DFT results

RPBE run on GeTe (#160), polar rhombohedral structure, in biaxial tension in (11-20), equal strains in the plane, free along its normal (remark: not checked against measurements; in r2SCAN an instability sets in before the peak) finished: ideal biaxial strength (first peak of the true stress) = 2.53 GPa, engineering biaxial strain at the peak stress = 11 %